Simulation summary

Compound  Space group  System  Theory  Remark  Result  experiment
tetragonal ordered HfGeTe0.5Se0.5  P4mm, #99  -  r²SCAN+rVV10  -  formation energy -0.92 eV per atom  -
monoclinic YCF  C2/m, #12  -  DFT-r2SCAN  -  volume 14.1 Å³ per atom  -
K2Si4O9  P63/m  -  r²SCAN+rVV10  -  formation energy -2.91 eV per atom  K2Si4O9 (β): formation enthalpy = -4330.4 kJ/mol (298 K)
orthorhombic LiNi3Sn2  Pnnm, #58  -  DFT-r2SCAN  -  shear modulus 50 GPa; Young's modulus 133 GPa  -
monoclinic Sc2Hf4GeSe12  C2/m, #12  -  DFT-r2SCAN  -  net magnetic moment 0.00 μB per atom  -
cubic CsKO  P213, #198  -  r²SCAN+rVV10  -  formation energy -1.16 eV per atom  -
orthorhombic Mn5Si3B  Cmc21, #36  -  DFT-r2SCAN  -  net magnetic moment 1.46 μB per atom  -
rhombohedral Ni2PtCu2Al5  R-3m, #166  -  DFT-r2SCAN  -  formation energy -0.57 eV per atom  -
trigonal LuCdAsSe  P3m1, #156  -  DD-r²SCANH with spin-orbit coupling  -  excess of the least direct gap over the band gap by DD-r2SCANH 0.33 eV  -
ScIn5GaAl5TeS17  P1  -  DFT-HSE06  -  volume 24.6 Å³ per atom  -
tetragonal Ca12Al14O33  I-4, #82  -  DFT-r2SCAN  -  density 2.69 g/cm³; energy above competing phases 17 meV/atom; cohesive energy 6.16 eV/atom  Ca12Al14O33 (cubic, I-43d): density = 2.69 g/cm³ (may contain some hydroxyl)
trigonal In3Se4  P-3m1, #164  -  r²SCAN+rVV10  -  formation energy -0.66 eV per atom  -
monoclinic Y2MgNSe2F (11-2) surface  P21/m, #11  -  DFT-r2SCAN  -  adsorption energy of whole H2 in r2SCAN -0.16 eV  -
hexagonal ScAlO3  P63cm, #185  ion: Cu, by: interstitial, directions: 1  a search for hops corrected in HSE06 (with a learned potential, which alone relaxed some or all structures)  here with no correction for the supercell's size  migration barrier for interstitial Cu along the easiest path, by HSE06 0.74 eV  -
monoclinic Cu3Fe2IrO6  C2/m, #12  -  DFT-r2SCAN  -  bulk modulus 161 GPa  -
tetragonal MnAlSi  I4mm, #107  -  DFT-r2SCAN  -  shear modulus 154 GPa; Young's modulus 363 GPa  -
hexagonal ordered Rb0.5Na0.5ScO2  P63/mmc, #194  -  DFT-HSE06  -  net magnetic moment 0.00 μB per atom  -
tetragonal Fe5AlSi4  P4/mmm, #123  carbon interstitial defect  DFT-r2SCAN  -  binding energy of one added C atom -2.47 eV; volume that one added C atom takes up 8.7 Å³; change of the cell's net moment with one C atom added 0.00 μB  -
Ga6SbIO14F2  Imm2  -  optB86b-vdW  -  calculated band gap 0.44 eV  -
KNa2Cu2AgP2  C2/m  -  DFT-r2SCAN  -  electronic permittivity by r2SCAN 9.59  -
trigonal CsY2CuTe2Se2  P3m1, #156  -  DFT-HSE06  -  calculated least direct gap 1.48 eV; calculated band gap with spin-orbit coupling 0.91 eV  -
orthorhombic LuHfTaO6  P212121, #19  -  DFT-HSE06  -  calculated band gap 5.77 eV  -
tetragonal BeCN2  I-42d, #122  -  DFT-HSE06  -  calculated least direct gap 5.85 eV  -
Mg3Zn8SnTe12  P1  -  HSEsol  -  calculated band gap 1.27 eV  -
orthorhombic CuInTe2  P212121, #19  -  a fit to the RPA's screening (on r²SCAN's bands)  -  inverse range of the screening 1.16 Å⁻¹  -
Heusler Ni2ZrAl (221) surface  -  no spin  DFT-r2SCAN  -  surface energy 2.07 J/m²  -
Na6SrBr8  Fm-3m  -  DFT-HSE06  -  calculated least direct gap 5.50 eV  -
rhombohedral Y2Zr4C5ClF  R3m, #160  -  r²SCAN+rVV10  -  density 5.68 g/cm³; energy above competing phases 65 meV/atom; cohesive energy 7.10 eV/atom; states at Fermi level 0.11 per eV per atom  -
orthorhombic VWNi2B2 (112) surface  Pmn21, #31  no spin  DFT-r2SCAN  -  surface energy 3.24 J/m²  -
monoclinic BaSrSi3O8  P21/c, #14  -  DFT-r2SCAN  -  mean surface energy of the equilibrium shape 0.86 J/m²; share of the equilibrium shape on its main form of face 30 %; flatness of the equilibrium shape 1.2; elongation of the equilibrium shape 1.19; sphericity of the equilibrium shape 0.89; formation energy of a 5 nm particle -3.079 eV per atom  -
Cu2MgSiS4  Pmn21  -  DFT-HSE06  -  formation energy -0.86 eV per atom  -
O3-NaScO2  R-3m  -  G0W0 from r²SCAN  -  calculated excess of the least direct gap over the band gap by G0W0, before the exciton 0.70 eV  -